| Formula | System | Method | Remark | Mean static electronic polarizability ⟨α⟩ [Å³] |
|---|---|---|---|---|
| gaseous ReO3Me | name: methyltrioxorhenium | ωB97M-V without VV10//ωB97X-D3(BJ) | not checked against measurements | 8.71 |
| gaseous Sn(allyl) | name: (allyl)tin | ωB97M-V without VV10//ωB97X-D3(BJ) | not checked against measurements | 13.3 |
| gaseous Ag(allyl) | name: (allyl)silver | ωB97M-V without VV10//ωB97X-D3(BJ) | not checked against measurements | 12.3 |
| gaseous ZrF3(OH) | name: trifluoro(hydroxo)zirconium | ωB97M-V without VV10//ωB97X-D3(BJ) | not checked against measurements | 5.96 |